DFT results

When Cu in place of Al at the Al3Sc(111) / TaN(0001) (WC-type, N-terminated) coincidence interface (substitutional at the most loosely packed Al site, 0.87 nm² per solute, 1:4 supercell matching, rotation 0°, in-plane strain in TaN of -1.6% and -1.6%) is calculated with r2SCAN (remark: not checked against measurements; an idealized interface, with no sites tried inside the TaN), the segregation energy relative to a substitutional site in bulk Al3Sc (negative = favorable segregation) is 0.08 eV.

We ran r2SCAN on interstitial Fe diffusion in HfC (hafnium carbide) (Fm-3m) and found that its Bader charge of Fe in the lowest-energy configuration is 0.43 e, its magnetic moment of Fe in the lowest-energy state is 2.07 μ_B, its relaxation volume in the lowest-energy state is 17.5 Å3, its shortest Fe-C distance in the lowest-energy state is 1.96 angstrom and its shortest Fe-Hf distance in the lowest-energy state is 2.34 angstrom.